Crystal & Space group & Method & Result \\
\hline
B2 CuZn & - & DFT (r2SCAN) & average frequency weighted by the Cu partial VDOS 143 cm⁻¹; average frequency weighted by the Zn partial VDOS 155 cm⁻¹ \\
NaGaO2 & Pna21 & DFT (r2SCAN) & average frequency weighted by the Na partial VDOS 209 cm⁻¹; average frequency weighted by the Ga partial VDOS 253 cm⁻¹; average frequency weighted by the O partial VDOS 450 cm⁻¹ \\
C$_{2}$H$_{8}$CaO$_{6}$P$_{2}$ & C2/c & r²SCAN+rVV10 & average frequency weighted by the Ca partial VDOS 212 cm⁻¹; average frequency weighted by the H partial VDOS 1593 cm⁻¹; average frequency weighted by the C partial VDOS 713 cm⁻¹; average frequency weighted by the P partial VDOS 603 cm⁻¹; average frequency weighted by the O partial VDOS 483 cm⁻¹ \\
LuPd$_{2}$Sn & Fm$\bar{3}$m & DFT (r2SCAN) & average frequency weighted by the Lu partial VDOS 104 cm⁻¹; average frequency weighted by the Pd partial VDOS 82 cm⁻¹; average frequency weighted by the Sn partial VDOS 119 cm⁻¹ \\
Rb$_{2}$Sn(IO$_{3}$)$_{6}$ & R$\bar{3}$ & DFT (r2SCAN) & average frequency weighted by the Rb partial VDOS 83 cm⁻¹; average frequency weighted by the Sn partial VDOS 202 cm⁻¹; average frequency weighted by the I partial VDOS 193 cm⁻¹; average frequency weighted by the O partial VDOS 407 cm⁻¹ \\
Sm$_{2}$SiO$_{4}$Te & Pbcm & DFT (r2SCAN) & average frequency weighted by the Sm partial VDOS 123 cm⁻¹; average frequency weighted by the Si partial VDOS 576 cm⁻¹; average frequency weighted by the O partial VDOS 470 cm⁻¹; average frequency weighted by the Te partial VDOS 110 cm⁻¹ \\
Ba$_{2}$ZnSbO$_{6}$ & R$\bar{3}$m & DFT (r2SCAN) & average phonon wavenumber 279 cm⁻¹; Debye temperature from the mean lattice vibrational frequency 535 K; maximum phonon gap width Δω$_{max}$ 76 cm⁻¹; vibrational zero-point energy 51.9 meV per atom; c$_{v}$ at 298 K 0.373 J g⁻¹ K⁻¹ \\
Ba$_{4}$NiSbO$_{8}$ & Cmmm & r²SCAN+U & average frequency weighted by the Ba partial VDOS 112 cm⁻¹; average frequency weighted by the Ni partial VDOS 244 cm⁻¹; average frequency weighted by the Sb partial VDOS 239 cm⁻¹; average frequency weighted by the O partial VDOS 359 cm⁻¹ \\